DFT-r2SCAN run on monoclinic CaMo2O6 (space group C2/m) finished: average nearest-neighbor distance around Mo (CN = 5) = 1.928 Å